trigonal InCo₂NaS₄ in P3̄m1 was studied in DFT (r2SCAN), where its magnetic moment equals 0.0 μB/atom.
Within DFT (r2SCAN), CsTlHfO3 in C2/m is found to have a magnetic moment of 0.0 μB/atom.